Computed values

With HISS, we obtain for the nitrogen dangling bond with two Si back-bond neighbors near the interface between nitrided SiO$_{2}$ and Si(110) (0.3 Å into the amorphous SiO2 from interface 2, total charge +1, reaction: among the atoms of N-H + H on an anion, a step that breaks Si-Si, Si-H, Si-H and N-H and forms Si-N, Si-Si and H-H) (remark: one path at one site in one model; not checked against measurements) an energy difference between final and initial states, E$_{f}$ − E$_{i}$ of 0.45 eV.

Calculations on V_O near the orthorhombic Hf$_{0.5}$Zr$_{0.5}$O$_{2}$(100)/amorphous SiO$_{2}$ interface (1.8 Å into the amorphous SiO2 from interface 1, total charge 0, reaction: Si-Si + a free H atom → Si• + H-Si, or a bridge of H) with DFT-r2SCAN (remark: one path at one site in one model; an end point may not be fully relaxed; may include a change elsewhere in the stack; the path dips below its end; not checked against measurements) yield an energy difference between final and initial states, E$_{f}$ − E$_{i}$ of -0.44 eV.

With HISS, we obtain for the •Si≡C3 defect near the Al$_{2}$O$_{3}$/4H-SiC(0001) interface (0.8 Å into the 4H-SiC from interface 1, the Si face, (0001), of 4H-SiC against Al2O3, total charge +1, reaction: Si-H + H in a bond of the channel → bare Si + H2) (remark: one path at one site in one model; an end point may not be fully relaxed; the path dips below its end; the same calculation in HSE06 missed its lab check) an energy difference between final and initial states, E$_{f}$ − E$_{i}$ of -0.40 eV.

With HISS, we obtain for an N-Si2Ga dangling bond near the polar Al$_{0.25}$Ga$_{0.75}$N/Si$_{3}$N$_{4}$ interfaces (1.1 Å into the amorphous Si3N4 from interface 1, the metal face, (0001), of Al0.25Ga0.75N against Si3N4, total charge 0, reaction: N-H + H′2 → N-H′ + HH′) (remark: one path at one site in one model; an end point may not be fully relaxed; the path dips below its start; not checked against measurements) an energy difference between final and initial states, E$_{f}$ − E$_{i}$ of -0.20 eV.

Calculations on an As dangling bond (backed by one Al, one Ga and one In) near the interface of Al$_{2}$O$_{3}$ on As-terminated In$_{0.5}$Ga$_{0.5}$As(001) (1.0 Å into the In0.5Ga0.5As from interface 2, the lower As-terminated (001) face of In0.5Ga0.5As against Al2O3, total charge 0, reaction: As-H + H2O → As-OH + H2) with DFT-r2SCAN (remark: one path at one site in one model; an end point may not be fully relaxed; the end is hardly a minimum; the path dips below its start; not checked against measurements) yield an energy difference between final and initial states, E$_{f}$ − E$_{i}$ of 1.10 eV.

With DFT-HSE06, we obtain for a Si dangling bond (backed by two N and one O) near the interface of Si4O5N2 on Si(001) (4.1 Å into the amorphous Si4O5N2 from interface 1, total charge 0, reaction: Si-H + HF → Si-F + H2) (remark: one path at one site in one model; an end point may not be fully relaxed; the path dips below its end; the products have a lower arrangement; not checked against measurements) an energy difference between final and initial states, E$_{f}$ − E$_{i}$ of -0.73 eV.

Calculations on a Si dangling bond with two C back-bonds and one N back-bond near the nitridated SiO$_{2}$/4H-SiC(11$\bar{2}$0) interface (0.6 Å into the 4H-SiC from interface 1, total charge 0, reaction: Si• + HCl → Si-Cl + H) with RPBE (remark: one path at one site in one model; the start is hardly a minimum; the reactants have a lower arrangement; the products have a lower arrangement; not checked against measurements) yield an energy difference between final and initial states, E$_{f}$ − E$_{i}$ of -0.43 eV.

Calculations on Si DB with Si_2O backbonding near the HfO$_{2}$/Si(001) interface (0.6 Å into the Si from interface 2, the lower (001) face of Si against HfO2, total charge 0, reaction: Si-H + H′2 → Si-H′ + HH′) with HISS (remark: one path at one site in one model; the reactants have a lower arrangement; the products have a lower arrangement; the same calculation in HSE06 missed its lab check) yield an energy difference between final and initial states, E$_{f}$ − E$_{i}$ of 0.25 eV.

Calculations on an N dangling bond (backed by three Ga) near the interface of Al₂O₃ on GaN(0001) (1.1 Å into the GaN from interface 2, the N face, (000-1), of GaN against Al2O3, total charge 0, reaction: among the atoms of N• + H2, a step that breaks N-H and forms N-H) with HISS (remark: one path at one site in one model; the dangling bond's spin starts on another atom; not checked against measurements) yield an energy difference between final and initial states, E$_{f}$ − E$_{i}$ of 0.00 eV.

With DFT-r2SCAN, we obtain for Si dangling bond with mixed Ge/O/Si backbonding near the interface of a HfO$_{2}$/SiO$_{2}$ stack on Si$_{0.75}$Ge$_{0.25}$(001) pseudomorphic to Si (0.6 Å into the Si0.75Ge0.25 from interface 1, the upper (001) face of Si0.75Ge0.25 against SiO2, total charge 0, reaction: Si• + H2S → Si-SH + H) (remark: one path at one site in one model; the released atom ends up bonded, not free; not checked against measurements) an energy difference between final and initial states, E$_{f}$ − E$_{i}$ of 0.00 eV.

Calculations on V_O defect in the interface region of a-Al$_{2}$O$_{3}$ on a-InGa$_{3}$Zn$_{2}$O$_{8}$ (0.4 Å into the amorphous Al2O3 from interface 2, total charge +2, reaction: H in the O vacancy + H on a nearby anion → the vacancy + H2) with HISS (remark: one path at one site in one model; the H2 is bound to the site; an end point may not be fully relaxed; the end is hardly a minimum; the path dips below its start; the reactants have a lower arrangement; not checked against measurements) yield an energy difference between final and initial states, E$_{f}$ − E$_{i}$ of 0.55 eV.

With DFT-r2SCAN, we obtain for an O vacancy near the interface of amorphous Al2O3 on bixbyite In2O3(001) (0.1 Å into the bixbyite In2O3 from interface 2, total charge 0, reaction: the O vacancy + H2 → 2 H on its cations) (remark: one path at one site in one model; may include a change elsewhere in the stack; not checked against measurements) an energy difference between final and initial states, E$_{f}$ − E$_{i}$ of -0.75 eV.

Calculations on a dangling bond on an N atom bonded to two Si, near Si$_{3}$N$_{4}$/polar-GaN interfaces (2.7 Å into the amorphous Si3N4 from interface 1, the Ga face, (0001), of GaN against Si3N4, total charge 0, reaction: N-H + H′2 → N-H′ + HH′) with HISS (remark: one path at one site in one model; the bonds that change differ from those named; an end point may not be fully relaxed; the path dips below its start; not checked against measurements) yield an energy difference between final and initial states, E$_{f}$ − E$_{i}$ of -1.02 eV.

Calculations on the •Si≡Si3 defect near the HfSiO$_{4}$/Si(001) interface (0.6 Å into the Si from interface 1, the upper (001) face of Si against HfSiO4, total charge 0, reaction: Si• + H2O → Si-OH + H) with LC-ωPBE (remark: one path at one site in one model; the released atom ends up bonded, not free; an end point may not be fully relaxed; the path dips below its start; the path dips below its end; the reactants have a lower arrangement; the products have a lower arrangement; not checked against measurements) yield an energy difference between final and initial states, E$_{f}$ − E$_{i}$ of 0.25 eV.

Calculations on a regular Ga-O bond near the interface of amorphous HfO2 on amorphous InGaZnO4 (1.4 Å into the amorphous InGaZnO4 from interface 1, total charge 0, reaction: among the atoms of Ga-O + HF, a step that breaks Ga-O, In-O, In-O, In-O, In-F, In-O, In-O, Zn-O, Zn-O, O-Hf, O-Hf and Hf-O and forms Ga-F, Ga-O, Ga-O, Ga-O, In-O, In-O, In-O, In-O, Zn-O, O-Hf, Hf-O, Hf-O and Hf-H) with DFT-HSE06 (remark: one path at one site in one model; may include a change elsewhere in the stack; not checked against measurements) yield an energy difference between final and initial states, E$_{f}$ − E$_{i}$ of 1.12 eV.

Calculations on Ge DB with Ge_2O backbonding near the GeO$_{2}$/Ge(001) interface (0.9 Å into the Ge from interface 1, total charge 0, reaction: Ge-H + H′2 → Ge-H′ + HH′) with DFT-HSE06 (remark: one path at one site in one model; an end point may not be fully relaxed; not checked against measurements) yield an energy difference between final and initial states, E$_{f}$ − E$_{i}$ of -0.19 eV.

With DFT-r2SCAN, we obtain for O-vacancy defect near the interface of an amorphous SiO$_{2}$ film on amorphous InGaZnO$_{4}$ (model #2) (5.4 Å into the amorphous SiO2 from interface 1, total charge 0, reaction: Si-Si + H2S → Si-SH + H-Si) (remark: one path at one site in one model; an end point may not be fully relaxed; the path dips below its start; not checked against measurements) an energy difference between final and initial states, E$_{f}$ − E$_{i}$ of 0.36 eV.

Calculations on regular network Al-O bond near the interface of a-In$_{3}$GaZn$_{2}$O$_{8}$ with an a-Al$_{2}$O$_{3}$ overlayer (2.8 Å into the amorphous Al2O3 from interface 2, total charge 0, reaction: among the atoms of Al-O + HF, a step that breaks O-Al, Al-O, Al-O and O-H and forms Al-O, Al-O and O-H) with DFT-r2SCAN (remark: one path at one site in one model; an end point may not be fully relaxed; not checked against measurements) yield an energy difference between final and initial states, E$_{f}$ − E$_{i}$ of -0.40 eV.

Calculations on an N dangling bond (backed by three Al) near the interface of Al2O3 on Al0.25Ga0.75N(0001) (1.1 Å into the Al0.25Ga0.75N from interface 2, the N face, (000-1), of Al0.25Ga0.75N against Al2O3, total charge 0, reaction: N• + H2 → N-H + H) with DFT-r2SCAN (remark: one path at one site in one model; the start was held apart, and is no minimum; the H2 is bound to the site; the released atom ends up bonded, not free; not checked against measurements) yield an energy difference between final and initial states, E$_{f}$ − E$_{i}$ of -0.66 eV.

Calculations on an N dangling bond (backed by three Ga) near the interface of Al₂SiO₅ on GaN(0001) (1.1 Å into the GaN from interface 2, the N face, (000-1), of GaN against Al2SiO5, total charge 0, reaction: among the atoms of N• + H2, a step that breaks N-H and forms N-H) with LC-ωPBE (remark: one path at one site in one model; the dangling bond's spin starts on another atom; not checked against measurements) yield an energy difference between final and initial states, E$_{f}$ − E$_{i}$ of 0.00 eV.

With RPBE, we obtain for a Ga dangling bond back-bonded to three N atoms near the interface of SiO$_{2}$ on the polar faces of Al$_{0.25}$Ga$_{0.75}$N (0.6 Å into the Al0.25Ga0.75N from interface 1, the metal face, (0001), of Al0.25Ga0.75N against SiO2, total charge 0, reaction: among the atoms of Ga• + HF, a step that breaks O-H and forms O-H) (remark: one path at one site in one model; the reactants have a lower arrangement; not checked against measurements) an energy difference between final and initial states, E$_{f}$ − E$_{i}$ of 0.55 eV.

With HISS, we obtain for an O vacancy near the interface of amorphous Al2O3 on β-Ga2O3(-201) (1.1 Å into the amorphous Al2O3 from interface 1, total charge +2, reaction: H in the O vacancy + H on a nearby anion → the vacancy + H2) (remark: one path at one site in one model; the reactants have a lower arrangement; the products have a lower arrangement; not checked against measurements) an energy difference between final and initial states, E$_{f}$ − E$_{i}$ of 0.25 eV.

Calculations on Ge DB with Ge_2O backbonding near the Al$_{2}$O$_{3}$/Ge(001) interface (0.3 Å into the Ge from interface 2, the lower (001) face of Ge against Al2O3, total charge +1, reaction: among the atoms of Ge-H + H in a bond of the channel, a step that breaks Ge-H, Ge-H, Ge-H and O-Al and forms Ge-H, Ge-Ge and O-H) with DFT-r2SCAN (remark: one path at one site in one model; not checked against measurements) yield an energy difference between final and initial states, E$_{f}$ − E$_{i}$ of -2.06 eV.

With DFT-HSE06, we obtain for oxygen atom at a regular site near the amorphous HfO$_{2}$/amorphous In$_{3}$GaZn$_{2}$O$_{8}$ interface (2.0 Å into the amorphous HfO2 from interface 1, total charge +1, reaction: O-H → H on another O, sought towards the channel's middle) (remark: one path at one site in one model; the end differs between HSE06 and r2SCAN; not checked against measurements) an energy difference between final and initial states, E$_{f}$ − E$_{i}$ of 0.50 eV.

Calculations on a regular In-O bond near the interface of amorphous Al2O3 on amorphous InGaZnO4 (2.0 Å into the amorphous InGaZnO4 from interface 1, total charge 0, reaction: In-O + NH3 → In-NH2 + H-O) with RPBE (remark: one path at one site in one model; the bonds that change differ from those named; an end point may not be fully relaxed; the path dips below its end; not checked against measurements) yield an energy difference between final and initial states, E$_{f}$ − E$_{i}$ of 0.35 eV.

With r²SCAN+rVV10, we obtain for regular network Hf-O bond near the interface of a-SiO$_{2}$ with an a-HfO$_{2}$ overlayer (2.1 Å into the amorphous HfO2 from interface 1, total charge 0, reaction: among the atoms of Hf-O + H2O, a step that breaks Hf-O, Hf-O, Hf-O and O-H and forms Hf-O, Hf-O, Hf-O, Hf-O, Hf-O and O-H) (remark: one path at one site in one model; not checked against measurements) an energy difference between final and initial states, E$_{f}$ − E$_{i}$ of 1.43 eV.

Calculations on a regular Si-N bond near the interface of Si2N2O on Si(001) (2.2 Å into the amorphous Si2N2O from interface 1, total charge 0, reaction: Si-N + HF → Si-F + H-N) with HISS (remark: one path at one site in one model; the bonds that change differ from those named; may include a change elsewhere in the stack; not checked against measurements) yield an energy difference between final and initial states, E$_{f}$ − E$_{i}$ of -2.02 eV.

Calculations on regular network Hf-O bond near the interface of a-InGa$_{3}$Zn$_{2}$O$_{8}$ with an a-HfO$_{2}$ overlayer (1.6 Å into the amorphous HfO2 from interface 2, total charge 0, reaction: Hf-O + HF → Hf-F + H-O) with DFT-r2SCAN (remark: one path at one site in one model; the start was held apart, and is no minimum; not checked against measurements) yield an energy difference between final and initial states, E$_{f}$ − E$_{i}$ of -1.11 eV.

With HISS, we obtain for N-vacancy defect near the interface between Si$_{3}$N$_{4}$ and Si(001) (2.1 Å into the amorphous Si3N4 from interface 1, total charge +2, reaction: H in the N vacancy → the vacancy + H on a nearby anion) (remark: one path at one site in one model; the products have a lower arrangement; not checked against measurements) an energy difference between final and initial states, E$_{f}$ − E$_{i}$ of 1.05 eV.

With HISS, we obtain for an O vacancy near the interface of amorphous HfO2 on amorphous In2O3 (6.5 Å into the amorphous In2O3 from interface 1, total charge +2, reaction: H in the O vacancy + H on a nearby anion → the vacancy + H2) (remark: one path at one site in one model; may include a change elsewhere in the stack; the reactants have a lower arrangement; the products have a lower arrangement; not checked against measurements) an energy difference between final and initial states, E$_{f}$ − E$_{i}$ of 0.44 eV.

Calculations on a Ga dangling bond back-bonded to three N atoms near the interface of SiO$_{2}$ on the polar faces of GaN (0.7 Å into the GaN from interface 1, the Ga face, (0001), of GaN against SiO2, total charge 0, reaction: Ga• + H2O → Ga-OH + H) with DFT-r2SCAN (remark: one path at one site in one model; the released atom ends up bonded, not free; the end is hardly a minimum; the end differs between HSE06 and r2SCAN; not checked against measurements) yield an energy difference between final and initial states, E$_{f}$ − E$_{i}$ of 1.66 eV.